Calculated properties

When La2Ir3RhGe4 [P-4m2, tetragonal] is calculated with PBEsol+DMFT, the calculated E_g is 0.00 eV.
When CdZn7 [Fm-3m, cubic] is calculated with HSE, the calculated E_g is 0.00 eV.
We ran B1WC on TeAsI [C2/m, monoclinic] and found that its calculated E_g is 1.05 eV.
When Ti9O17 [P-1] (+2% biaxial strain in the (010) plane, other dimensions held) is calculated with BEEF-vdW, the calculated E_g is 0.00 eV.
When Pd6BiTe2 [I4mm, tetragonal] is calculated with HSE, the calculated E_g is 0.00 eV.
We ran TASK on In3AlGa2As3Sb3 [P31m, trigonal] and found that its calculated E_g is 0.59 eV.
We ran DD-r²SCANH on Rb2FeF5 [P4/mmm, tetragonal] and found that its calculated E_g is 9.31 eV.
We ran r²SCAN+SOC on RuAuCd2In2 [P4/mmm] and found that its calculated E_g is 0.00 eV.
We ran HISS+SOC on In2GaAlAs4 [I-42m, tetragonal] and found that its calculated E_g is 1.28 eV.
When InTiTe2 [P4/mmm] is calculated with HSE, the calculated E_g is 0.00 eV.
We ran HSE on Sc2AlGaN4 [Pm, monoclinic] (at 20 gigapascals) and found that its calculated E_g is 2.82 eV.
When YScAu2Si2 [P3m1, trigonal] (at 12 gigapascals) is calculated with mBEEF, the calculated E_g is 0.00 eV.
We ran LDA on C20H17N3O3 [P1, triclinic] (at 0.5 gigapascals) and found that its calculated E_g is 2.80 eV.
When CH3F [P21/c] is calculated with TASK, the calculated E_g is 9.45 eV.
We ran GW (G₀W₀@r²SCAN) on MgZn4SSe4 [R3m, rhombohedral] (biaxial ε_∥ = -1.5%, (10-10) plane) and found that its calculated E_g is 2.87 eV.
We ran HSE on ZnHgSi2P4 [I-4, tetragonal] and found that its calculated E_g is 2.20 eV.
When Hf5C4As [Immm, orthorhombic] is calculated with HISS, the calculated E_g is 0.00 eV.
When SbAsTe3 [Pm] (Pm order with 50% unlike pairs) is calculated with HSE, the calculated E_g is 0.36 eV.
When IrCo6Ni5 [Cmmm, orthorhombic] (uniaxial [001] strain of +4.5%) is calculated with PBEsol+DMFT, the calculated E_g is 0.00 eV.
We ran SCAN on CsCl-type PdIn and found that its calculated E_g is 0.00 eV. Measurements on it find a band gap of 0 eV (B2, a metal, no gap).
When AlBN2 [Pmm2, orthorhombic] (at 2 gigapascals) is calculated with HSE, the calculated E_g is 3.92 eV.
We ran WC on Ti3Pt4Bi4 [I-42m, tetragonal] and found that its calculated E_g is 0.30 eV.
When TiCr3C2N2 [C2/m, monoclinic] (cell parameters taken from HfCr3C2N2) is calculated with HSE, the calculated E_g is 0.00 eV.
We ran LDA on ZrNbCAs [P-3m1, trigonal] (P-3m1 ordered phase, 10% dissimilar pairs) and found that its calculated E_g is 0.00 eV.